DFT results

crystal  symmetry  case  theory  remark  result
amorphous In-Ga-Zn oxide (In:Ga:Zn = 1:3:2)  -  O atom (bonded to 2 Ga and 1 Zn; 2.96 Å from the defect) at an O vacancy holding one H (charge +1; as H on metal; the missing O was bonded to 3 Ga; nearest metals Ga at 1.8 Å, Ga at 1.8 Å, Ga at 3.3 Å, Ga at 3.4 Å and Ga at 3.4 Å)  LAK on r2SCAN geometries  such values missed their lab check; a learned potential made the glass  C_Q(¹⁷O) 5.36 MHz
BN (boron nitride)  #216  sulfur–oxygen complex (SN–ON), lowest formation energy configuration for each q  DD-r2SCAN  the pair may not be bound; not checked against measurements  relaxation volume (charge state +2, electron reservoir at the VBM) 10.1 Å³; Ω_rel for q = +2 with EF at the conduction-band minimum 11.3 Å³; lower bound over defect orientations of the formation energy change per unit tensile biaxial strain in the (001) plane, charge +2, Fermi level at VBM -409 meV/%; largest (most positive) strain derivative of the formation energy among defect orientations, (001) biaxial tension, charge state +2, Fermi level at the valence band maximum -399 meV/%; lowest slope of formation energy vs. tensile strain among defect orientations, uniaxial stress along [110], charge +2, Fermi level at the valence band maximum -215 meV/%; formation energy change per unit tensile strain under [110] uniaxial stress, highest value over orientations, q = +2, EF at the valence band maximum -188 meV/%